[PBEsol ΔSCF on HSE06 geometries] monoclinic HfO2(001) on amorphous SiO2, Hf atom (bonded to 6 O at 1.92 to 2.20 Å; 5.3 Å from the defect's centre; 1.2 Å into the monoclinic HfO2 from the interface) at interstitial H (charge +1; 1.5 Å into the amorphous SiO2 from the interface) in a stack (remark: atoms' shifts narrowly missed their lab check; one small model of the interface; the frozen core made Hf's shifts 21% too large in test molecules): Hf 4f XPS chemical shift from the mean line inside the monoclinic HfO2 layer of the defect-free stack = -0.04 eV, initial-state binding-energy shift ΔE_init of Hf 4f w.r.t. the interior average of pristine monoclinic-phase HfO2 = -0.22 eV, total minus initial-state Hf 4f binding-energy shift, both referenced to the average inside monoclinic HfO2 without the defect = 0.18 eV
[PBEsol ΔSCF on r2SCAN geometries] m-hafnium(IV) oxide, Rh at an interstitial site, charge -1, atom: Hf with 7 O at 2.10 to 2.30 Å and 1 Rh at 2.71 Å, 2.7 Å from the defect (remark: such values missed their lab check, which had only other elements; the frozen core may make Hf's shifts 10 to 20% too large): ΔBE(Hf 4f) vs. defect-free bulk = -0.70 eV
[LAK ΔSCF on r2SCAN geometries] a-HfO2 between two Ti3AlC(001) contacts, Hf atom (bonded to 5 O at 2.05 to 2.15 Å; 2.2 Å from the defect's centre; 2.8 Å into the amorphous HfO2 from the electrode's outer plane) at an O vacancy (1.8 Å into the amorphous HfO2 from the electrode's outer plane) in a stack (remark: atoms' shifts narrowly missed their lab check; one small model of the interface; the stack's own moments are left out; without the defect, a final state screened by an electron from the metal, up to 1 eV under the poorly screened one; a final state screened by an electron from the metal, up to 1 eV under the poorly screened one; the frozen core made Hf's shifts 21% too large in test molecules): ΔBE (Hf 4f, same atom, with defect minus without) = -0.32 eV
[r2SCAN ΔSCF on HSE06 geometries] amorphous HfO2/amorphous Al2O3 heterostructure, Hf atom (bonded to 1 H at 1.98 Å and 6 O at 2.03 to 2.30 Å; bonded to the added H; 5.7 Å into the amorphous HfO2 from the interface) at interstitial H (charge -1; 4.2 Å into the amorphous HfO2 from the interface) in a stack (remark: atoms' shifts narrowly missed their lab check; one small model of the interface; includes a wider rearrangement of the stack; the frozen core made Hf's shifts 21% too large in test molecules): ΔBE (Hf 4f, same atom, with defect minus without) = -0.23 eV
[PBEsol ΔSCF on r2SCAN geometries] hafnium zirconate [Pc, No. 7], La-on-Zr substitution, polar orthorhombic phase, Hf and Zr in alternate (001) planes, charge -1, atom: Hf with 7 O at 2.01 to 2.32 Å, 3.7 Å from the defect (remark: such values missed their lab check, which had only other elements; the frozen core may make Hf's shifts 10 to 20% too large): ΔBE(Hf 4f) vs. defect-free bulk = -0.28 eV
[r2SCAN ΔSCF] monoclinic HfO2(010) between TiN(001) electrodes with 3.7 more O per nm², Hf atom (bonded to 1 N at 1.99 Å and 5 O at 2.04 to 2.36 Å; bonded to the added N; 3.0 Å into the monoclinic HfO2(010) from the electrode's outer plane) at interstitial N (1.7 Å into the monoclinic HfO2(010) from the electrode's outer plane) in a stack (remark: atoms' shifts narrowly missed their lab check; one small model of the interface; includes a wider rearrangement of the stack; the shift's zero is unsure by a few tenths of an eV; the frozen core made Hf's shifts 21% too large in test molecules): Hf 4f core-level binding-energy shift ΔE_B from the mean peak position 3 to 5.5 Å from the metal in monoclinic HfO2(010) with the defect absent = -0.86 eV
[PBEsol ΔSCF on HSE06 geometries] orthorhombic Hf0.5Zr0.5O2(100) on amorphous SiO2, Hf atom (bonded to 6 O at 2.10 to 2.18 Å; 2.2 Å from the defect's centre; 4.1 Å into the orthorhombic Hf0.5Zr0.5O2 from the interface) at an O vacancy (charge +1; spin moment 1 μB; 3.0 Å into the orthorhombic Hf0.5Zr0.5O2 from the interface) in a stack (remark: atoms' shifts narrowly missed their lab check; one small model of the interface; the alloy is an ordered stand-in; the mean of any spin-split line; the frozen core made Hf's shifts 21% too large in test molecules): core-level Hf 4f binding-energy shift (relative to the mean line inside the orthorhombic Hf0.5Zr0.5O2 without the defect) = -0.22 eV
[r2SCAN ΔSCF on HSE06 geometries] amorphous HfO2/amorphous InGaZnO4 heterostructure, Hf atom (bonded to 5 O at 1.96 to 2.12 Å; 2.9 Å from the defect's centre; 2.2 Å into the amorphous HfO2 from the interface) at an O vacancy with added H (charge +3; 0.2 Å into the amorphous InGaZnO4 from the interface) in a stack (remark: atoms' shifts narrowly missed their lab check; one small model of the interface; includes a wider rearrangement of the stack; atoms move off their sites; the passivant doesn't stay bonded at the defect; the frozen core made Hf's shifts 21% too large in test molecules): E_B − ⟨E_B⟩ for Hf 4f (average taken inside the amorphous HfO2 without the defect) = 0.17 eV
[PBEsol ΔSCF on r2SCAN geometries] monoclinic HfO2(010) between Pt(111) electrodes, Hf atom (bonded to 7 O at 2.00 to 2.27 Å; 5.2 Å into the monoclinic HfO2(010) from the electrode's outer plane) in a stack (remark: atoms' shifts narrowly missed their lab check; one small model of the interface; the shift's zero is unsure by a few tenths of an eV; the frozen core made Hf's shifts 21% too large in test molecules): Hf 4f binding energy shift relative to the average in monoclinic HfO2(010) at 3 to 5.5 Å from the metal = -0.01 eV, initial-state Hf 4f CLS vs. the mean line in m-HfO2(010) 3–5.5 Å from the metal = -0.01 eV, final-state contribution to the Hf 4f core-level shift relative to the mean line 3 to 5.5 Å from the metal in monoclinic HfO2(010) = 0.00 eV